P diffusion along the Σ11 [1-10] symmetric tilt boundary with a (113) boundary plane in fcc Rh; DFT-PBEsol (remark: the same calculation in r2SCAN missed its lab check); ΔE for moving the solute from its most stable bulk Rh site to the segregation site (negative = downhill) -0.64 eV
polar o-phase of Hf0.5Zr0.5O2 (Pca2₁), (011) film with εxx = εyy = -1% in the film plane, one Hf16Zr16O64 SQS supercell, homogeneous reversal, former spacer layers carrying the polarization afterwards and former polar layers acting as spacers; HSE06 on r2SCAN+rVV10 geometries; calculated VBM–CBM gap (at the transition state) 6.0 eV
reaction Ni(Me-amd)2(g) + 15/2 O2(g) → Ni(s) + 4 CO2(g) + 4 HCN(g) + 7 H2O(g), Me-amd: N,N'-dimethylacetamidinate; r2SCAN+rVV10//rev-vdW-DF2 (remark: this method missed its lab check, putting depositions too far uphill); ΔE_rxn (electronic) -25.31 eV; Gibbs reaction energy at 200 °C, all gases at 1 bar each -30.06 eV; Gibbs reaction energy at 300 °C, all gases at 1 bar each -30.99 eV; Gibbs reaction energy at 400 °C, all gases at 1 bar each -31.92 eV
amorphous In-Ga-Zn oxide (In:Ga:Zn = 3:2:1), Zn atom (bonded to 5 O; to 4 O without the defect; 2.39 Å from the defect) at interstitial H (charge +1; as a hydroxyl; nearest metals Zn at 2.4 Å, In at 2.5 Å, Zn at 2.5 Å, Ga at 2.6 Å and Zn at 2.7 Å); LAK on r2SCAN geometries (remark: such values missed their lab check; a learned potential made the glass); ⁶⁷Zn quadrupolar coupling constant C_Q 17.7 MHz
thermal ALD of Ru on Ru(0001) from Ru(dmpd)2, then HCOOH, doses: 10 Pa for 2 s then 100 Pa for 10 s, with 5 s purges, dmpd: 2,4-dimethylpentadienyl; a mean-field microkinetic model on optB88-vdW//rev-vdW-DF2 (worse than guessing on published processes) (remark: this model missed its lab check; the model has no sink for the precursor's carbon, so any that stays limits growth); T_min of the ALD window (scan range 50–400 °C) 350 °C
hexagonal 2H-MoTe2 (P63/mmc) with Te sites 1% occupied by P (2.6×10²⁰ dopants/cm³), regular array of neutral impurities in a bulk layered crystal clamped at its undoped r2SCAN+rVV10 lattice; r2SCAN+rVV10 (remark: not checked against measurements); mean lattice strain Δa/a on cell relaxation -0.092 %; strain along the c axis if the cell were allowed to relax -0.197 %; in-plane lattice strain (⊥ c) on relaxing the cell -0.039 %; doping-induced linear strain coefficient β (ε = βN) -3.53 Å3; calculated strain-induced band-gap shift (dopant lattice strain only) -0.009 eV
amorphous Ga-Zn-O with Ga:Zn = 2:1, Zn atom (bonded to 4 O; 3.87 Å from the defect) at interstitial H (charge -1; as a hydroxyl; nearest metals Ga at 2.4 Å, Zn at 2.7 Å, Ga at 2.8 Å, Ga at 3.0 Å and Ga at 3.0 Å); LAK on r2SCAN geometries (remark: such values missed their lab check; a learned potential made the glass; metals trap two of the electrons); ⁶⁷Zn quadrupolar coupling constant C_Q 21.8 MHz
HBr on clean, adsorbate-free zinc-blende ZnS(110), adsorbed without dissociation, 0.82/nm²; r2SCAN+rVV10 (remark: this method missed its lab check; at best metastable, as a reacted form is lower in r2SCAN+rVV10); binding energy to the surface (negative if bound) -0.43 eV
an intermediate of the gas-phase ligand exchange HfI4 + TiCl4 → HfClI3 + TiCl3I, singlet, with both the old and the new bonds; r2SCAN-D4//ωB97X-D3(BJ) (remark: not checked against measurements); relative enthalpy at 298 K (vs. separated reactants) 6.8 kJ/mol
non-crystalline InGaZnO4 carrying 6.9 OH per nm² of surface, C atom (in C8H23N2Si; bonded to 3 H and C; one of 4 alike) of reacted SiH2(NEt2)2 (turned into C8H23N2Si (with H from the slab, on Ga and O)), adsorbate coverage of 0.43 per nm²; r2SCAN ΔSCF on r2SCAN+rVV10 geometries (remark: its lab check passed, but had no case like this; one small patch, and a learned potential made the glass; the surface is metastable, as it has a lower form; other products may be lower); C 1s binding energy (referenced to the vacuum level of the adsorbate-free surface, calibrated to one measured line) 289.85 eV
H3PO4-induced splitting of Si(OSiH3)2(OCH3)-OSiH3 (SiO2 model cluster) at its Si–O bond under aqueous conditions, 3 additional explicit water molecules, 1 M etchant, associative pathway, not the lowest path found; LC-ωPBE-D3(BJ)/SMD//B3LYP-D4 (remark: this method missed its lab check); activation free energy at 25 °C (largest rise from the reactants or any earlier minimum) 71.1 kJ/mol
the reaction SiH3CH3* → CH3* + SiH3* on Si-terminated Mo3Si(110) precovered with 3.0 CO per nm², 1.35 nm² cell; RPBE//rev-vdW-DF2 (remark: not checked against measurements); reaction energy relative to isolated adsorbed species, without coadsorbate interactions 0.22 eV
monoclinic ZrO2 (space group P21/c), Hf atom occupying a Zr lattice site paired with interstitial O, charge -1, spin 1/2, about C1 symmetry, nucleus: O with 2 O at 2.04 to 2.33 Å and 3 Zr at 2.11 to 2.35 Å, part of the defect and with the most spin; r2SCAN on HSE06 geometries (remark: this charge is never the stable one); electric quadrupole interaction constant eQV_zz/h of O-17 -8.07 MHz; N↑ − N↓ in the atom's Voronoi cell 0.577 electrons
Si(100)-(2×1), with one OH and one H on each dimer, and every OH on the same side of the row, C atom (in C2H2; bonded to H and C, and to Si of the surface; one of 2 alike) of reacted C2H2 (inserted into a surface Si-Si bond), coverage 0.85 per nm²; r2SCAN ΔSCF on r2SCAN+rVV10 geometries (remark: not checked against measurements; the surface is metastable, as it has a lower form; other products may be lower; less sure, as electrons probably drifted into a level that the hole pulls down); BE(C 1s) − BE(C 1s of C bonded to H and C in gaseous C2H2) -3.18 eV; screening part of the C 1s BE shift vs. the C with H and C neighbors in gaseous C2H2 -3.28 eV
zinc-blende GaP (space group F-43m), Te atom occupying a P lattice site paired with a H interstitial defect, charge state 0, C_3v symmetry; HSE06 at r2SCAN's lattice (remark: the cell may be too small); H-Ga bond distance at the defect in the 64-site cell with one k-point 1.629 Å
substitutionally Al-doped MgZnO2 (Pmc21, 12.5% of Mg sites, 2.6×10²¹ cm⁻³), non-SOC calculation, ordered alloy host at its undoped r2SCAN lattice constants, periodic neutral impurity array; HSE06 on r2SCAN geometries (remark: this method missed its lab check); a-axis optical mass m*_opt (undoped host, rigid bands, same electron concentration) 0.567 mₑ; rigid-band optical effective mass of the undoped host along the b axis at the same electron density 0.584 mₑ; electron optical mass parallel to c for the rigid-band host at equal carrier concentration 0.574 mₑ